Calculated properties

We ran revPBE on a neutral vacant scandium site (site 1 of 2) in LaYSc$_{2}$O$_{6}$ [R3, #146] (supercell of 30 atoms) and found that its computed largest spacing between adjacent energy levels near the Fermi level is 3.673 eV and its computed electronic gap between occupied and empty levels is 0.419 eV.

We ran DFT-PBEsol on a (110)-oriented surface of LaPt$_{2}$Si$_{2}$ [P4/nmm, #129] (film thickness 8.5 Å) and found that its E$_{vac}$ − E$_{F}$ is 4.06 eV.